Formula, System, Theory, Remark, Result
the gas-phase reaction Mo(CO)5(py) → Mo(CO)5 + pyridine, py: pyridine, ωB97M(2)//PBE0-D3(BJ), this method missed its lab check, bond dissociation enthalpy at 298 K 146.7 kJ/mol
gas-phase reaction Sn(NH2)(NMe2)3 → Sn(NMe2)3 + NH2, -, r2SCAN-D4//PBE0-D3(BJ), not checked against measurements, bond dissociation enthalpy at 298 K 245.0 kJ/mol
gas-phase reaction ZrH3 → ZrH2 + H, -, CCSD(T)//PBE0-D3(BJ), not checked against measurements; a ground state's spin is unsure, bond dissociation enthalpy at 298 K 311.1 kJ/mol
gas-phase reaction SnH → Sn + H, -, ωB97M(2)//PBE0-D3(BJ), spin-orbit coupling is treated only roughly, bond dissociation enthalpy at 298 K 234.2 kJ/mol
the gas-phase reaction GaMe2(SiMe3) → GaMe2 + SiMe3, -, CCSD(T)//PBE0-D3(BJ), not checked against measurements, bond dissociation enthalpy at 298 K 289.7 kJ/mol
gas-phase reaction WF5(NiPr2) → WF5 + NiPr2, -, ωB97M-V//PBE0-D3(BJ), "not checked against measurements; unsure, as CCSD(T) disagrees", bond dissociation enthalpy at 298 K 278.5 kJ/mol; reaction free energy at 298 K and 1 bar 212 kJ/mol; reaction free energy at 500 K and 1 bar 168 kJ/mol; reaction free energy at 700 K and 1 bar 124 kJ/mol
gas-phase reaction Zr(MeCp)(OtBu)3 → Zr(MeCp)(OtBu)2 + OtBu, -, r2SCAN-D4//PBE0-D3(BJ), not checked against measurements, bond dissociation enthalpy at 298 K 432.8 kJ/mol
gas-phase reaction V(NHMe)4 → V(NHMe)3 + NHMe, -, r2SCAN-D4//PBE0-D3(BJ), not checked against measurements, bond dissociation enthalpy at 298 K 315.4 kJ/mol
the gas-phase reaction Co(acac)2 → Co(acac) + acac, acac: acetylacetonato, ωB97M-V//PBE0-D3(BJ), not checked against measurements, bond dissociation enthalpy at 298 K 439.8 kJ/mol; reaction free energy at 298 K and 1 bar 376 kJ/mol; reaction free energy at 500 K and 1 bar 332 kJ/mol; reaction free energy at 700 K and 1 bar 288 kJ/mol
gas-phase reaction GaMe3(PH3) → GaMe3 + PH3, -, r2SCAN-D4//PBE0-D3(BJ), this method missed its lab check, bond dissociation enthalpy at 298 K 32.6 kJ/mol
gas-phase reaction YCp3(OMe2) → YCp3 + Me2O, -, CCSD(T)//PBE0-D3(BJ), not checked against measurements, bond dissociation enthalpy at 298 K 54.7 kJ/mol
gas-phase reaction MgCp(tBu) → MgCp + tBu, -, ωB97M-V//PBE0-D3(BJ), not checked against measurements, bond dissociation enthalpy at 298 K 215.3 kJ/mol; reaction free energy at 298 K and 1 bar 166 kJ/mol; reaction free energy at 500 K and 1 bar 131 kJ/mol; reaction free energy at 700 K and 1 bar 96 kJ/mol
gas-phase reaction Ca(allyl)2 → Ca(allyl) + allyl, -, ωB97M-V//PBE0-D3(BJ), not checked against measurements, bond dissociation enthalpy at 298 K 259.5 kJ/mol; reaction free energy at 298 K and 1 bar 209 kJ/mol; reaction free energy at 500 K and 1 bar 173 kJ/mol; reaction free energy at 700 K and 1 bar 137 kJ/mol
gas-phase reaction La(NHtBu)3 → La(NHtBu)2 + NHtBu, -, ωB97M(2)//PBE0-D3(BJ), not checked against measurements, bond dissociation enthalpy at 298 K 365.1 kJ/mol
the gas-phase reaction Li(MeCp) → Li + MeCp, -, ωB97M-V//PBE0-D3(BJ), not checked against measurements, bond dissociation enthalpy at 298 K 347.4 kJ/mol; reaction free energy at 298 K and 1 bar 306 kJ/mol; reaction free energy at 500 K and 1 bar 278 kJ/mol; reaction free energy at 700 K and 1 bar 250 kJ/mol
gas-phase reaction MoCl5(SMe2) → MoCl5 + Me2S, -, ωB97M(2)//PBE0-D3(BJ), this method missed its lab check, bond dissociation enthalpy at 298 K 88.3 kJ/mol
gas-phase reaction Mg(NCO)2 → Mg(NCO) + NCO, -, CCSD(T)//PBE0-D3(BJ), not checked against measurements, bond dissociation enthalpy at 298 K 461.5 kJ/mol
gas-phase reaction W(C6H6)(CO)3 → W(C6H6)(CO)2 + CO, -, ωB97M(2)//PBE0-D3(BJ), this method missed its lab check; a ground state's spin is unsure, bond dissociation enthalpy at 298 K 251.4 kJ/mol
the gas-phase reaction ZnCl(OMe) → ZnCl + OMe, -, ωB97M(2)//PBE0-D3(BJ), not checked against measurements, bond dissociation enthalpy at 298 K 343.6 kJ/mol
gas-phase reaction ZrBr4 → ZrBr3 + Br, -, ωB97M-V//PBE0-D3(BJ), not checked against measurements, bond dissociation enthalpy at 298 K 391.9 kJ/mol; reaction free energy at 298 K and 1 bar 348 kJ/mol; reaction free energy at 500 K and 1 bar 317 kJ/mol; reaction free energy at 700 K and 1 bar 286 kJ/mol
gas-phase reaction Hf(vinyl)(OMe)3 → Hf(OMe)3 + vinyl, -, ωB97M(2)//PBE0-D3(BJ), not checked against measurements, bond dissociation enthalpy at 298 K 358.9 kJ/mol
gas-phase reaction GeH3(OSiMe3) → GeH3 + OSiMe3, -, CCSD(T)//PBE0-D3(BJ), not checked against measurements, bond dissociation enthalpy at 298 K 439.0 kJ/mol
gas-phase reaction Co(nacnac)2 → Co(nacnac) + nacnac, "nacnac: N,N'-dimethyl-2,4-pentanediiminato", PBE0-D3(BJ), not checked against measurements, bond dissociation enthalpy at 298 K 428.5 kJ/mol; entropy of reaction at 298 K and 1 bar 221 J/(mol K)
the gas-phase reaction ScCp2(iPr) → ScCp2 + iPr, -, r2SCAN-D4//PBE0-D3(BJ), not checked against measurements, bond dissociation enthalpy at 298 K 210.0 kJ/mol